| Compound | Symmetry | System | Theory | First-shell Cd bond distance (max.) [Å] | out-of-plane strain ε$_⊥$ for the (001) orientation [%] |
|---|---|---|---|---|---|
| CdZn3S4 | Amm2 | -0.8% biaxial strain in the (001) plane | r²SCAN | 2.492 | 1.004 |